DFT results

Q: What does r2SCAN give for CaP3 (space group C2/m)?
A: The me* along b is 0.21 m_e, the me* (4° from c*) is 0.51 m_e and the electron effective mass along a direction 4° from [100] is 1.2 m_e.

Task: estimate the r2SCAN result for RuCuZn4 intermetallic (space group #65).
Answer: ρλ product along the least favorable axis 21.8 ×10⁻¹⁶ Ω m²

Task: estimate the r2SCAN result for HfTaFe4 intermetallic (space group #216).
Answer: unscreened free-carrier plasma energy ħω_p 3.58 eV, lowest plasmon energy 19.83 eV, solar absorptivity of the opaque material 41 %, luminous transmittance of a 10 nm thick film 14 % and average imaginary part of the interband relative permittivity (800–2500 nm) 33

Task: estimate the r2SCAN result for ScMgIr2 intermetallic (space group #123).
Answer: shortest Mg–Ir bond length 2.71 angstrom and shortest Sc–Ir bond length 2.75 angstrom

Task: estimate the r2SCAN result for Nb2Cu3Zn intermetallic (space group #194).
Answer: Nb 4d partial density of states at the Fermi level per eV per Nb atom 1.44, Cu 3d partial density of states at the Fermi level per eV per Cu atom 0.19 and Zn 3d partial density of states at the Fermi level per eV per Zn atom 0.025

Q: What does r2SCAN give for Sc7Co2Te2 (scandium cobalt telluride) (space group #44)?
A: The mean Bader basin volume V_Bader of Sc is 13.9 Å3, the mean Bader basin volume V_Bader of Co is 32.7 Å3 and the mean Bader basin volume V_Bader of Te is 35.9 Å3.

Q: What does r2SCAN+rVV10 give for C24H12B2N4S4 (space group #2)?
A: The hole band mass in a direction inclined at 9° to [001] is 1.1 m_e, the hole mass mh at 21 degrees from [11−1] is 9.0 m_e and the hole mass mh at 14 degrees from [1−10] is 26 m_e.

Task: estimate the r2SCAN result for CaZnAl (space group Imm2).
Answer: imaginary dielectric function ε2 (interband only) at 3 eV 10 and imaginary dielectric function ε2 (interband only) at 5 eV 4.5

Task: estimate the r2SCAN result for Mg2ZrPd intermetallic (space group #63).
Answer: σ_abs/V for a small spherical nanoparticle in water at λ = 400–700 nm 21 μm²/μm³ and σ_abs/V for a small spherical nanoparticle in water at λ = 700–1350 nm 4.3 μm²/μm³

Task: estimate the r2SCAN result for Ag3F4 (silver fluoride) (space group #139).
Answer: reflectivity (450 nm) 6 %, reflectivity (550 nm) 2 %, reflectivity (633 nm) 0.0 % and reflectivity (650 nm) 1 %

Task: estimate the r2SCAN+U result for RbPuSnCl6 (rubidium plutonium tin chloride) (space group #149).
Answer: heat of formation -1.96 eV per atom

Q: What does r2SCAN give for V6PdSn intermetallic (space group #200)?
A: The real part of the dielectric function at 633 nm is -0.12 and the optical dielectric constant (imaginary part, 633 nm) is 29.

Q: What does r2SCAN give for Na2Au2Si (space group C2/c)?
A: The intraband plasma frequency is 4.12 eV, the root mean square (RMS) electron velocity on the Fermi surface is 7.28 ×10⁵ m/s, the ρ0λ product is 22.7 ×10⁻¹⁶ Ω m², the smallest intraband plasma frequency is 2.93 eV, the Drude plasma energy (maximum over directions) is 5.44 eV and the product of resistivity and electron mean free path along the most favourable axis is 13.8 ×10⁻¹⁶ Ω m².

Task: estimate the r2SCAN result for Mg4Pd5Ag intermetallic (space group #123).
Answer: reflectivity (450 nm) 54 %, reflectivity (550 nm) 62 %, reflectivity (633 nm) 65 % and reflectivity (650 nm) 65 %

Q: What does r2SCAN give for HfCuAs2 (space group P4/nmm)?
A: The Hf 5d partial density of states at the Fermi level per eV per Hf atom is 0.84, the Cu 3d partial density of states at the Fermi level per eV per Cu atom is 0.066, the As 4s partial density of states at the Fermi level per eV per As atom is 0.035 and the As 4p partial density of states at the Fermi level per eV per As atom is 0.15.

Task: estimate the r2SCAN+rVV10 result for Ba2AsN2 (space group C2/m).
Answer: first-neighbor distance r(N–N) 1.18 angstrom, shortest Ba–N bond length 2.95 angstrom and shortest Ba–As bond length 3.23 angstrom

Task: estimate the r2SCAN result for MnPt5 intermetallic (space group #65).
Answer: Mn 3d partial density of states at the Fermi level per eV per Mn atom 0.16 and Pt 5d partial density of states at the Fermi level per eV per Pt atom 0.82

Q: What does r2SCAN+rVV10 give for P3BrCl14 (space group #87)?
A: The density is 2.45 g/cm3.

Q: What does r2SCAN give for CaNi2Al5 intermetallic (space group #71)?
A: The L* value is 77, the CIELAB a* is -2, the colour coordinate b* is 0.00 and the colour coordinate C* (CIELAB) is 2.

Task: estimate the r2SCAN result for HfPt2Zn3 intermetallic (space group #191).
Answer: σ_abs/V for a small spherical nanoparticle in water at λ = 400–700 nm 19 μm²/μm³ and σ_abs/V for a small spherical nanoparticle in water at λ = 700–1350 nm 3.5 μm²/μm³

Task: estimate the r2SCAN result for Tl2SrV2O7 (thallium strontium vanadium oxide) (space group #155).
Answer: electron band mass 6.20 m_e

Task: estimate the r2SCAN+rVV10 result for Nd2NI3 (space group #12).
Answer: me* along b 0.69 m_e, electron effective mass along a direction 12° from [100] 1.4 m_e and me* (12° from c*) 2.5 m_e

Task: estimate the r2SCAN with spin–orbit coupling result for Ta2Si2O8(SO4) (space group #9).
Answer: r²SCAN energy gap with spin-orbit interaction 4.31 eV

Task: estimate the r2SCAN result for La2AgAuSn2 intermetallic (space group #156).
Answer: imaginary dielectric function ε2 (interband only) at 3 eV 11 and imaginary dielectric function ε2 (interband only) at 5 eV 8.6